Computed values

When the reaction HCl(g) → HCl(surface, split or whole) on GaN(0001) (0.75 ML OH and 0.25 ML H2O filling the Ga top sites) + 7.6 HCl adsorbed per nm² (in-plane supercell area: 1.05 nm2) is calculated with HSE06//r2SCAN+rVV10 (remark: not checked against measurements; a rebuilt layer, which a real surface needn't reach; the polar slab has an unscreened field; the starting surface has a lower form), the mean reaction energy (from zero up to this coverage) is -0.88 eV and the mean reaction energy (from 5.7 per nm² up to this coverage) is 0.01 eV.
We ran r2SCAN+rVV10 on the reaction O(surface) + 2 HF(g) → 2 F(surface) + H2O(g) on rearranged form of fluorinated wurtzite ZnO(10-10), with F, after replacing 4.5 O per nm² by 2 F each (1.34 nm² cell) (remark: not checked against measurements; a rebuilt layer, which a real surface needn't reach) and found that its mean reaction energy (from zero up to this coverage) is -1.51 eV and its mean reaction energy (from 3.0 per nm² up to this coverage) is -1.36 eV.
We ran HSE06//r2SCAN+rVV10 on the reaction OH(surface) + 1/2 Cl2(g) → Cl(surface) + 1/2 O2(g) + 1/2 H2(g) on hydroxylated β-Ga2O3(010), with 5.8 terminal OH and 5.8 bridging OH per nm², after replacing 0.7 OH per nm² by Cl (1.37 nm² cell) (remark: not checked against measurements) and found that its mean reaction energy (from zero up to this coverage) is 1.03 eV.
When the reaction 1/2 F2(g) → F(surface) on F adsorbed on clean diamond C(100)-2×1 with unbuckled dimers, 7.9 atoms/nm² (in-plane supercell area: 1.01 nm2) is calculated with r2SCAN+rVV10 (remark: this method missed its lab check on metals; r2SCAN+rVV10's magnetism here may be an artefact), the mean reaction energy (from zero up to this coverage) is -3.97 eV and the mean reaction energy (from 4.0 per nm² up to this coverage) is -3.96 eV.
When the reaction HCl(g) → HCl(surface, split or whole) on initially bare amorphous Al2O3 surface at an adsorbed HCl coverage of 2.7 nm⁻² (in-plane supercell area: 1.11 nm2) is calculated with rev-vdW-DF2//r2SCAN+rVV10 (remark: not checked against measurements; a rebuilt layer, which a real surface needn't reach; one patch of a glass that a learned potential made), the mean reaction energy (from zero up to this coverage) is -1.87 eV and the mean reaction energy (from 0.9 per nm² up to this coverage) is -1.60 eV.
We ran r2SCAN+rVV10 on the reaction 1/2 Cl2(g) → Cl(surface) on initially clean Cu(111) after adsorption of 9.1 Cl atoms per nm² (in-plane supercell area: 0.66 nm2) (remark: this method missed its lab check) and found that its mean reaction energy (from zero up to this coverage) is -1.93 eV and its mean reaction energy (from 6.1 per nm² up to this coverage) is -1.11 eV.
We ran rev-vdW-DF2//r2SCAN+rVV10 on the reaction NH2(surface) + HCl(g) → Cl(surface) + NH3(g) on rearranged form of α-cristobalite SiO2(101) with NH2, after replacing 3.7 NH2 per nm² by Cl (in-plane supercell area: 1.63 nm2) (remark: not checked against measurements; the surface is metastable, as it has a lower form) and found that its mean reaction energy (from zero up to this coverage) is -0.26 eV and its mean reaction energy (from 2.5 per nm² up to this coverage) is -0.23 eV.
When the reaction HCl(g) → HCl(surface, split or whole) on HCl-exposed β-Si3N4(0001) with 6.0 NH2/nm² and 6.0 NH/nm², after 0.7 HCl/nm² had adsorbed (in-plane supercell area: 1.50 nm2) is calculated with r2SCAN+rVV10 (remark: not checked against measurements), the mean reaction energy (from zero up to this coverage) is -1.07 eV.
When the reaction HCl(g) → HCl(surface, split or whole) on AlN(10-10), with one OH on each top Al and one H on each top N, after adsorbing 4.3 HCl per nm² (in-plane supercell area: 0.93 nm2) is calculated with r2SCAN+rVV10 (remark: not checked against measurements; a rebuilt layer, which a real surface needn't reach; the starting surface has a lower form), the mean reaction energy (from zero up to this coverage) is -1.23 eV and the mean reaction energy (from 2.2 per nm² up to this coverage) is -1.28 eV.
We ran r2SCAN+rVV10 on the reaction HF(g) → HF(surface, split or whole) on hydroxylated monoclinic HfO2(-111) with 2.3 × 10¹⁴ terminal and 2.3 × 10¹⁴ bridging OH cm⁻², after adsorbing 4.6 × 10¹⁴ HF cm⁻² (in-plane supercell area: 1.31 nm2) (remark: not checked against measurements; a rebuilt layer, which a real surface needn't reach) and found that its mean reaction energy (from zero up to this coverage) is -1.84 eV and its mean reaction energy (from 3.1 per nm² up to this coverage) is -1.76 eV.
We ran r2SCAN+rVV10 on the reaction HF(g) → F(surface) + 1/2 H2(g) on F adsorbed on clean Si(100)-p(2×2) with tilted dimers, 6.8 atoms/nm² (in-plane supercell area: 1.18 nm2) (remark: this method missed its lab check on metals) and found that its mean reaction energy (from zero up to this coverage) is -2.06 eV.
We ran RPBE//r2SCAN+rVV10 on the reaction 1/2 H2(g) → H(surface) on InGaZnO4 (amorphous, initially clean) + 6.9 H(ads) per nm² (in-plane supercell area: 1.16 nm2) (remark: not checked against measurements; a rebuilt layer, which a real surface needn't reach; one patch of a glass that a learned potential made) and found that its mean reaction energy (from zero up to this coverage) is -0.41 eV and its mean reaction energy (from 5.2 per nm² up to this coverage) is -0.41 eV.
We ran RPBE//r2SCAN+rVV10 on the reaction Br(g) → Br(surface) on initially clean Pt(111) after adsorption of 5.0 Br atoms per nm² (in-plane supercell area: 0.80 nm2) (remark: r2SCAN+rVV10 missed its lab check; r2SCAN+rVV10's magnetism here may be an artefact) and found that its mean reaction energy (from zero up to this coverage) is -1.95 eV.
We ran HSE06//r2SCAN+rVV10 on the reaction OH(surface) + HF(g) → F(surface) + H2O(g) on OH-covered anatase TiO2(001) with 4.7 nm⁻² on-top OH, after one-for-one F-for-OH exchange of 1.6 OH nm⁻² (in-plane supercell area: 1.28 nm2) (remark: not checked against measurements; a rebuilt layer, which a real surface needn't reach) and found that its mean reaction energy (from zero up to this coverage) is -0.47 eV and its mean reaction energy (from 0.8 per nm² up to this coverage) is -0.45 eV.
We ran RPBE//r2SCAN+rVV10 on the reaction HBr(g) → Br(surface) + 1/2 H2(g) on initially clean Al(110) after adsorption of 8.9 Br atoms per nm² (in-plane supercell area: 0.90 nm2) (remark: r2SCAN+rVV10 missed its lab check; a rebuilt layer, which a real surface needn't reach) and found that its mean reaction energy (from zero up to this coverage) is -1.11 eV.
We ran RPBE//r2SCAN+rVV10 on the reaction 1/2 Cl2(g) → Cl(surface) on initially clean Mo(100) after adsorption of 1.3 Cl atoms per nm² (in-plane supercell area: 0.79 nm2) (remark: r2SCAN+rVV10 missed its lab check; a rebuilt layer, which a real surface needn't reach; r2SCAN+rVV10's magnetism here may be an artefact) and found that its mean reaction energy (from zero up to this coverage) is -2.85 eV.
When the reaction O(surface) + 2 HF(g) → 2 F(surface) + H2O(g) on initially bare bixbyite In2O3(111), after replacing 10.1 O per nm² by 2 F each (1.78 nm² cell) is calculated with rev-vdW-DF2//r2SCAN+rVV10 (remark: not checked against measurements; a rebuilt layer, which a real surface needn't reach), the mean reaction energy (from zero up to this coverage) is -1.18 eV and the mean reaction energy (from 6.8 per nm² up to this coverage) is -0.85 eV.
When the reaction 1/2 N2(g) → N(surface) on initially clean Ru(0001) after adsorption of 7.9 N atoms per nm² (in-plane supercell area: 0.76 nm2) is calculated with r2SCAN+rVV10 (remark: this method missed its lab check), the mean reaction energy (from zero up to this coverage) is -0.78 eV and the mean reaction energy (from 5.3 per nm² up to this coverage) is -0.23 eV.
We ran rev-vdW-DF2//r2SCAN+rVV10 on the reaction 1/2 F2(g) → F(surface) on clean RuAl(110) surface after uptake of 1.0 F atoms/nm² (in-plane supercell area: 1.00 nm2) (remark: r2SCAN+rVV10 missed its lab check; r2SCAN+rVV10's magnetism here may be an artefact) and found that its mean reaction energy (from zero up to this coverage) is -3.51 eV.
We ran HSE06//r2SCAN+rVV10 on the reaction 1/2 H2(g) → H(surface) on clean InP(110) surface after uptake of 12.2 H atoms/nm² (in-plane supercell area: 1.47 nm2) (remark: r2SCAN+rVV10 missed its lab check on metals; a rebuilt layer, which a real surface needn't reach) and found that its mean reaction energy (from zero up to this coverage) is -0.04 eV and its mean reaction energy (from 10.9 per nm² up to this coverage) is 0.26 eV.
When the reaction 1/2 Br2(g) → Br(surface) on clean TiN(100) surface after uptake of 11.2 Br atoms/nm² (in-plane supercell area: 0.71 nm2) is calculated with r2SCAN+rVV10 (remark: not checked against measurements; a rebuilt layer, which a real surface needn't reach), the mean reaction energy (from zero up to this coverage) is -1.61 eV and the mean reaction energy (from 8.4 per nm² up to this coverage) is -0.74 eV.
We ran r2SCAN+rVV10 on the reaction HBr(g) → Br(surface) + 1/2 H2(g) on initially clean Au(100) after adsorption of 5.9 Br atoms per nm² (in-plane supercell area: 1.34 nm2) (remark: this method missed its lab check) and found that its mean reaction energy (from zero up to this coverage) is -0.95 eV.
When the reaction 1/2 F2(g) → F(surface) on MoS2 monolayer with an F adatom density of 5.7 nm⁻² (in-plane supercell area: 1.40 nm2) is calculated with r2SCAN+rVV10 (remark: not checked against measurements; a rebuilt layer, which a real surface needn't reach; its electronic state is in doubt), the mean reaction energy (from zero up to this coverage) is -1.90 eV and the mean reaction energy (from 2.9 per nm² up to this coverage) is -2.45 eV.
We ran rev-vdW-DF2//r2SCAN+rVV10 on the reaction H(g) → H(surface) on initially bare Rh(111), after adsorbing 1.3 H per nm² (0.75 nm² cell) (remark: r2SCAN+rVV10 missed its lab check; its electronic state is in doubt; r2SCAN+rVV10's magnetism here may be an artefact) and found that its mean reaction energy (from zero up to this coverage) is -2.96 eV.